Computed values

formula, symmetry, case, functional, remark, result
scheelite-type USiO4, -, -, LDA (VWN), doubtful, theoretical bandgap 0.0 eV
W2S5O, "C2/m, monoclinic", -, r²SCAN, doubtful: the cell and its end members may not have kept one structure, "energy of mixing ΔE_mix (reference states: WO3 and WS3, both in space group P4/nmm) 13.70 meV/atom"
PbMg2S3, -, "(11-20) thin film, around 8 Å in thickness, indices relative to the ordered structure's axes, outermost Pb exchanged for Zn", HSE03, -, theoretical direct band gap 1.901 eV
TiHf3S2Se6, "C2, monoclinic", "two-dimensional (2D) nanosheet, layer count 1", HSE06+D3, -, ionization energy 6.1 eV
ReTa2S5Se, "Cm, monoclinic", -, HISS+SOC, -, D(E) averaged from about 0.2 eV below to about 0.2 eV above EF 0.283 states/eV per atom
AlGaAs2, "P3m1, trigonal", "Sn_Ga (site 1 of 3), substitution level 1/12", r²SCAN, doubtful, net spin magnetic moment per cell 0.333 μB; largest local spin magnetic moment μ_spin 0.029 μB
IrPbKH6, "P3m1, trigonal", "Sn_Ir, x_Sn = 12.5%", r²SCAN+rVV10, doubtful, net spin magnetic moment per cell 0.500 μB; largest local spin magnetic moment μ_spin 0.017 μB
Mg5SrSe6, "C2/m, monoclinic", -, PET-OMAD-S+D3(BJ) (machine-learned potential), -, bulk elastic modulus 63 GPa